Computed values

When Cl/CoSi(100) (Co/Si termination, H precoverage 15.4 nm⁻²) (1.17 nm² cell) is calculated with RPBE//rev-vdW-DF2 (remark: the same calculation in rev-vdW-DF2 missed its lab check on clean surfaces), the adsorption energy, with more negative values meaning stronger binding is -2.40 eV and the coverage-induced change in adsorption energy from the clean surface (positive if weaker) is 0.61 eV.

When the point defect O<sub>i</sub> in cubic vanadium carbide (VC) (space group Fm-3m, No. 225) (most stable site, O takes a site of C and pushes that atom out, O next to 6 V and 1 C, host C displaced off the lattice sites) is calculated with r²SCAN (remark: run without spin, though r2SCAN would give the crystal moments; rough, from a coarse k-mesh), the relaxation volume is 8.9 Å³.

We ran r2SCAN ΔSCF on r2SCAN+rVV10 geometries on a surface Zn atom (bonded to O and 2 F, and to N of the adsorbate; 0.1 Å below the adsorbate-free surface's top heavy atom) beside intact adsorbed SiMe3(NMe2) on fluorinated wurtzite ZnO(10-10) (F coverage 11.9 nm⁻²) (coverage 0.75 per nm²) (remark: its lab check passed, but had no case like this; the surface is metastable, as it has a lower form; a bond of the surface opens) and found that its ΔBE(Zn 2p3/2) vs. the substrate peak is 0.61 eV, its initial-state Zn 2p3/2 chemical shift referenced to the substrate signal is 0.05 eV and its screening component of the substrate-referenced zinc 2p3/2 binding-energy shift is 0.56 eV.

We ran rev-vdW-DF2//r2SCAN+rVV10 on the etch step (*Ge)2Ge(OH)2 + H2O(g) + H2O(g) → (*Ge)Ge(OH)3 + *GeH + H2O(g) (H2O breaking the Ge-Ge back bond, with a second H2O as the proton's relay; once the site has reacted with 1 H2O) on germanium (100) surface in the 2×1 reconstruction with one hydrogen atom at each end of every dimer (1.28 nm² cell) (remark: r2SCAN+rVV10 missed its lab check on barriers) and found that its ΔE‡ relative to the adsorbed reactants is 2.17 eV, its transition-state energy relative to the separated reactants is 1.16 eV and its reverse activation energy relative to the adsorbed products is 1.19 eV.

When an O atom (bonded to 1 In, 1 Ga and 1 Zn; 3.18 Å from the defect) at an O vacancy holding two H (charge 0; as two H on metals; the missing O was bonded to 3 In and 1 Ga; nearest metals Ga at 1.9 Å, In at 2.3 Å, In at 2.4 Å, In at 2.8 Å and Zn at 3.3 Å) in amorphous InGaZnO<sub>4</sub> with a low mass density of 5.53 g cm⁻³ is calculated with r²SCAN (remark: not checked against measurements; a learned potential made the glass; includes a lasting rearrangement of the glass; with the core hole its sign may differ), the initial-state ΔBE(O 1s) vs. the O mean in the defect-free film is -0.34 eV and the defect-induced initial-state shift in the O 1s binding energy of the same atom is -0.14 eV.

When the etch step (*Si)(*SiF)SiF2 + H2O(g) → (*Si)SiF2(OH) + *SiHF (H2O breaking the Si-Si chain bond; once the site has reacted with 1 F2) on Si(110), with one F on each top Si atom (1.25 nm² cell) is calculated with RPBE//r2SCAN+rVV10 (remark: not checked against measurements), the pre-reaction adsorption energy (negative = favorable) is -0.04 eV, the reaction energy from separated reactants to product is 0.17 eV and the reaction energy E<sub>rxn</sub> of product formation at the best site located, referenced to infinitely separated reactants is 0.03 eV.

When the etch step *GaF2 + HF(g) → *GaF2-F + H (on 1 N) (HF splitting its H-F bond) on F-covered GaN(0001) having three F atoms for each four uppermost Ga (1.05 nm² cell) is calculated with ωB97M-V//r2SCAN+rVV10 (remark: not checked against measurements; the polar slab has an unscreened field), the pre-reaction adsorption energy, negative for a bound state is -1.16 eV.

We ran HSE06 on the point defect Mn<sub>Ti</sub> in anatase titanium dioxide (space group I4<sub>1</sub>/amd, No. 141) (charge +1, spin 2, about Cs symmetry, nucleus: O with 1 Mn at 1.90 Å and 2 Ti at 1.94 to 1.99 Å, 1.9 Å from the atom with the most spin) (remark: a lower, rearranged state exists; a state with opposed spins is lower; the ground state is unsure) and found that its ¹⁷O HFC principal value A<sub>ii</sub> (lowest in magnitude) is 0.11 MHz, its ¹⁷O HFC principal value A<sub>ii</sub> (second largest in magnitude) is 4.99 MHz, its ¹⁷O HFC principal value A<sub>ii</sub> (greatest in magnitude) is -5.17 MHz and its core-polarisation term of the isotropic ¹⁷O HFCC is 0.37 MHz.

We ran HISS on the H<sub>i</sub>-C<sub>Si</sub> associate in low quartz (silica) (net spin 1 μB at charge 0 and 0 μB at charge -1, in a metastable form at charge -1) (remark: it has rearranged away from the named sites; one charge is never the lowest (negative U); such values missed their lab check) and found that its 0 K emission peak width (FWHM) for capture of a VBM hole by the -1 charge state is 0.79 eV.

We ran r2SCAN on HSE06 geometries on the Sr<sub>Hf</sub>-F<sub>O</sub> associate in HZO (HfZrO<sub>4</sub>) (space group Pc, No. 7) (polar orthorhombic phase, Hf and Zr in alternate (001) planes, charge 0, spin 1/2, on the O site with 2 Hf and 1 Zr at a mean 2.11 Å, about C1 symmetry, nucleus: Sr with 1 F at 2.25 Å and 7 O at 2.31 to 3.13 Å, part of the defect, 4.67 Å from the atom with the most spin) (remark: this charge is never the stable one; the defect's images may have set the spin's place; the isotropic part lacks core polarization) and found that its isotropic ⁸⁷Sr hyperfine coupling constant is -5.56 MHz and its axial hyperfine constant b(⁸⁷Sr) (with A∥ = a + 2b) is -2.78 MHz.

We ran r²SCAN on the recoil ejection of WH from the surface of pristine W(110) after an uptake of 7.1 H atoms nm⁻² (kick along the outward normal to the group WH as a whole with ligands that it shared with its neighbours, which has 10 W-W, 2 W-H and 2 H-W bonds to the surface and whose W lies 1.07 Å below the highest atom, 0.85 nm² cell at 0 K) and found that its mean Bader charge on the bonded H neighbors before the kick is -0.42 e and its mean Bader charge on the bonded W neighbors before the kick is 0.12 e.

When the close-packed A-type step (square microfacet) on the Ti-terminated (111) surface of cubic titanium nitride (TiN) (space group Fm-3m, No. 225) (unreconstructed, one layer high) is calculated with r2SCAN+rVV10 on rescaled PBEsol geometries (remark: not checked against measurements; a single point with large forces left, so relaxing it would change the energy; run without spin, though a magnetic state lies lower; the unreconstructed terrace may be unstable against steps; not resolved from the numerical error), the A in the step energy per length β(w) = β<sub>0</sub> + A/w² (w = terrace width) is -250 meV Å.

We ran binary-encounter-Bethe (BEB) theory on Hartree-Fock orbitals with an ωB97M-V threshold on gaseous InFCl2 (name: dichlorofluoroindium) (remark: this method missed its lab check) and found that its σ<sub>max</sub> (total electron-impact ionization) is 9.99 Å².

When the gas-phase silylation W((CH3)3CN)2(N(CH3)2)2 + SiH4 → W((CH3)3CN)2(N(CH3)2)(SiH3) + HN(CH3)2 is calculated with r2SCAN-D4//ωB97X-D3(BJ) (remark: not checked against measurements), the Δ<sub>r</sub>H(298 K) is 46.6 kJ/mol.

When subsurface interstitial O under the Mo/Si-terminated tetragonal MoSi2(110) surface (the most weakly bound atom of an adsorbed layer of 5.6 O atoms/nm² (3 per cell), with the others left on the surface, most stable site 2.15 to 4.3 Å deep) is calculated with rev-vdW-DF2, the lowest of the three O normal-mode frequencies in a rigid host is 461 cm^-1, the wavenumber ν̃ of the second highest of three localised oxygen vibrations in a static lattice is 486 cm^-1 and the frozen-host frequency of the hardest of the three vibrational modes of the oxygen atom is 612 cm^-1.

We ran r²SCAN on Si3Ge (P-4m2) with Mn on 6.25% of the Ge sites (7.5×10²⁰ cm⁻³) (ordered alloy, periodic array of neutral dopants, at the undoped r2SCAN lattice, no spin-orbit coupling) (remark: not checked against measurements) and found that its electron–dopant coupling strength (RMS matrix element × cell volume, Δk = 0.57 Å⁻¹, 0.21 eV from the CB edge) is 44 eV Å³.